Relaxed structures from a DFT study of the reaction BH3* → BH2* + H* on Mo(110) precovered with 4.5 N(CH3)2 per nm²

They can include metastable forms and reference structures, such as a clean host or a free molecule. Learned potentials proposed many of the starting structures, and made any amorphous part.

A slab (C10H30Mo64N5), relaxed in rev-vdW-DF2 with the first 32 atoms held:
109
Lattice="10.9074 0 0 -3.6358 10.2836 0 0 0 22.5" pbc="T T F"
Mo 0 0 6
Mo 2.727 0 6
Mo 5.454 0 6
Mo 8.181 0 6
Mo -0.909 2.571 6
Mo 1.818 2.571 6
Mo 4.545 2.571 6
Mo 7.272 2.571 6
Mo -1.818 5.142 6
Mo 0.909 5.142 6
Mo 3.636 5.142 6
Mo 6.363 5.142 6
Mo -2.727 7.713 6
Mo 0 7.713 6
Mo 2.727 7.713 6
Mo 5.454 7.713 6
Mo 0.909 1.285 8.226
Mo 3.636 1.285 8.226
Mo 6.363 1.285 8.226
Mo 9.089 1.285 8.226
Mo 0 3.856 8.226
Mo 2.727 3.856 8.226
Mo 5.454 3.856 8.226
Mo 8.181 3.856 8.226
Mo -0.909 6.427 8.226
Mo 1.818 6.427 8.226
Mo 4.545 6.427 8.226
Mo 7.272 6.427 8.226
Mo -1.818 8.998 8.226
Mo 0.909 8.998 8.226
Mo 3.636 8.998 8.226
Mo 6.363 8.998 8.226
Mo -1.809 5.138 10.448
Mo 0.915 5.125 10.447
Mo -0.014 7.722 10.437
Mo 2.706 7.724 10.446
Mo -0.889 10.275 10.442
Mo 1.802 2.58 10.452
Mo 4.525 2.589 10.456
Mo 7.243 2.602 10.482
Mo 9.985 2.583 10.455
Mo 3.663 5.115 10.481
Mo 6.386 5.127 10.467
Mo 8.155 7.742 10.472
Mo 5.418 7.751 10.491
Mo 4.58 10.248 10.483
Mo -3.62 10.267 10.478
Mo 1.853 10.255 10.47
Mo 0.892 1.324 12.536
Mo 3.665 1.282 12.52
Mo 6.37 1.271 12.531
Mo -0.913 6.406 12.535
Mo 1.827 6.411 12.529
Mo 7.245 6.44 12.532
Mo 4.544 6.452 12.54
Mo 9.073 1.301 12.552
Mo -0.019 3.863 12.611
Mo 8.186 3.81 12.702
Mo 2.712 3.9 12.682
Mo -1.766 8.98 12.655
Mo 0.894 9.03 12.671
Mo 5.436 3.855 12.896
Mo 3.629 8.986 12.936
Mo 6.441 8.988 12.931
N 3.861 3.666 14.506
N 6.979 4.011 14.507
N 1.967 8.734 14.525
N -2.765 9.186 14.538
H 3.752 1.503 14.645
H 1.938 6.552 14.623
N 5.053 9.168 14.604
H 0.561 1.041 14.716
H 6.972 6.152 14.69
H 8.921 1.021 14.792
H 6.879 1.963 14.992
H 3.864 5.706 15.048
H -2.138 7.203 14.989
H 5.596 0.473 15.14
H 5.073 7.113 15.083
C 1.719 7.467 15.222
C 1.002 0.17 15.262
C 3.662 2.429 15.258
C 7.144 5.233 15.291
C 8.702 0.116 15.398
H 2.061 0.375 15.485
C 7.084 2.923 15.482
C 3.705 4.727 15.509
C -2.283 8.169 15.49
C 1.73 9.766 15.544
H 0.667 7.393 15.554
C 5.078 8.084 15.591
H 2.658 2.422 15.721
H 8.157 5.281 15.73
H 7.74 0.285 15.903
H 8.1 2.878 15.924
H 2.685 4.71 15.944
H -1.305 8.477 15.909
H 0.672 9.764 15.875
H 4.416 2.309 16.062
H 6.405 5.292 16.115
H 2.369 7.356 16.113
H 0.464 0.148 16.23
H 9.477 0.066 16.181
H 5.985 8.139 16.22
H 6.363 3.068 16.311
H 4.426 4.593 16.34
H 7.932 8.037 16.346
H 4.206 8.145 16.268
H 2.35 9.582 16.445
